SnRbP2S7 (#5) by r2SCAN+rVV10 shifted to the HSE06 gap → principal refractive index at 589 nm (axis nearly normal to the ab plane) 2.56, refractive index at 589 nm for light polarized along b 2.83, n(589 nm) at 7° from the a axis 2.94